gaseous Ge(CH2SiMe3)Cl3, name: trichloro(trimethylsilylmethyl)germane; ωB97M-V without VV10//ωB97X-D3(BJ) (remark: not checked against measurements); rotationally averaged electronic polarisability in the static limit: 21.5 Å3
gaseous AlMe(acac), name: (acetylacetonato)(methyl)aluminium; ωB97M-V without VV10//ωB97X-D3(BJ) (remark: not checked against measurements); rotationally averaged electronic polarisability in the static limit: 18.7 Å3
gaseous BCl2(OSiMe3), name: dichloro(trimethylsiloxy)borane; ωB97M-V without VV10//ωB97X-D3(BJ) (remark: not checked against measurements); rotationally averaged electronic polarisability in the static limit: 15.7 Å3
gaseous Ga(NCO)3, name: tris(isocyanato)gallium; ωB97M-V without VV10//ωB97X-D3(BJ) (remark: not checked against measurements); rotationally averaged electronic polarisability in the static limit: 12.9 Å3
gaseous HfO, name: hafnium monoxide; ωB97M-V without VV10//ωB97X-D3(BJ) (remark: not checked against measurements); rotationally averaged electronic polarisability in the static limit: 12.0 Å3
gaseous SiH(SH), name: hydrido(sulfanyl)silicon; ωB97M-V without VV10//ωB97X-D3(BJ) (remark: not checked against measurements); rotationally averaged electronic polarisability in the static limit: 8.27 Å3
gaseous Mo(CO)5(PH3), name: pentacarbonyl(phosphine)molybdenum; ωB97M-V without VV10//ωB97X-D3(BJ) (remark: not checked against measurements); rotationally averaged electronic polarisability in the static limit: 22.7 Å3
gaseous SnHMe, name: hydrido(methyl)tin; ωB97M-V without VV10//ωB97X-D3(BJ) (remark: not checked against measurements); rotationally averaged electronic polarisability in the static limit: 9.21 Å3
gaseous InMe(vinyl), name: methyl(vinyl)indium; ωB97M-V without VV10//ωB97X-D3(BJ) (remark: not checked against measurements); rotationally averaged electronic polarisability in the static limit: 13.0 Å3
gaseous TaCl4(OMe), name: tetrachloro(methoxo)tantalum; ωB97M-V without VV10//ωB97X-D3(BJ) (remark: not checked against measurements); rotationally averaged electronic polarisability in the static limit: 17.7 Å3
gaseous MoO2(NMe2)2, name: bis(dimethylamido)dioxomolybdenum; ωB97M-V without VV10//ωB97X-D3(BJ) (remark: not checked against measurements); rotationally averaged electronic polarisability in the static limit: 17.6 Å3
gaseous MnCl(CO)2, name: dicarbonylchloromanganese; ωB97M-V without VV10//ωB97X-D3(BJ) (remark: not checked against measurements); rotationally averaged electronic polarisability in the static limit: 12.8 Å3
gaseous CdBr, name: cadmium monobromide; ωB97M-V without VV10//ωB97X-D3(BJ) (remark: not checked against measurements); rotationally averaged electronic polarisability in the static limit: 9.93 Å3
gaseous Ni(CO)3(SMe2), name: tricarbonyl(dimethyl sulfide)nickel; ωB97M-V without VV10//ωB97X-D3(BJ) (remark: not checked against measurements); rotationally averaged electronic polarisability in the static limit: 18.0 Å3
gaseous Co(CO)(NO)(OH2), name: aqua(carbonyl)(nitrosyl)cobalt; ωB97M-V without VV10//ωB97X-D3(BJ) (remark: not checked against measurements; spin-contaminated); rotationally averaged electronic polarisability in the static limit: 10.4 Å3
gaseous InMe2(AsH3), name: (arsine)dimethylindium; ωB97M-V without VV10//ωB97X-D3(BJ) (remark: not checked against measurements); rotationally averaged electronic polarisability in the static limit: 17.7 Å3
gaseous GeMe2Cl, name: chlorodimethylgermanium; ωB97M-V without VV10//ωB97X-D3(BJ) (remark: not checked against measurements); rotationally averaged electronic polarisability in the static limit: 11.1 Å3
gaseous InF(OH)2, name: fluorodihydroxoindium; ωB97M-V without VV10//ωB97X-D3(BJ) (remark: not checked against measurements); rotationally averaged electronic polarisability in the static limit: 6.11 Å3
gaseous MoO2Br, name: bromodioxomolybdenum; ωB97M-V without VV10//ωB97X-D3(BJ) (remark: not checked against measurements); rotationally averaged electronic polarisability in the static limit: 9.72 Å3
gaseous CaS, name: calcium monosulfide; ωB97M-V without VV10//ωB97X-D3(BJ) (remark: not checked against measurements); rotationally averaged electronic polarisability in the static limit: 12.3 Å3
gaseous Ti(OEt), name: ethoxotitanium; ωB97M-V without VV10//ωB97X-D3(BJ) (remark: not checked against measurements; a ground state's spin is unsure); rotationally averaged electronic polarisability in the static limit: 19.2 Å3
gaseous BF(NH2), name: amidofluoroboron; ωB97M-V without VV10//ωB97X-D3(BJ) (remark: not checked against measurements); rotationally averaged electronic polarisability in the static limit: 4.33 Å3
gaseous AlCl(NiPr2), name: chloro(diisopropylamido)aluminium; ωB97M-V without VV10//ωB97X-D3(BJ) (remark: not checked against measurements); rotationally averaged electronic polarisability in the static limit: 19.3 Å3
gaseous GeCl2(NHMe2), name: dichloro(dimethylamine)germanium; ωB97M-V without VV10//ωB97X-D3(BJ) (remark: not checked against measurements); rotationally averaged electronic polarisability in the static limit: 14.7 Å3